## NiGaF6(10-10) surface (space group R-3), 4.2-Å-thick slab
GGA-PBEsol results
electron affinity χ: 8.57 eV

## PdNi3Se6 (space group R3), neutral Pd-on-Ni antisite defect (Pd_Ni) (site 3 of 3), supercell of 30 atoms
r2SCAN+rVV10 results
average DOS within approximately ±0.4 eV of the Fermi level: 0.542 states/eV per atom

## Mn2IrGa (space group P4/mmm)
GGA-PBEsol results
remark: not the ground state
largest local spin magnetic moment μ_spin: 2.454 Bohr magnetons

## Y8PSe4S3 (space group R-3m)
HSE12s results
average DOS within approximately ±0.4 eV of the Fermi level: 0.335 states/eV per atom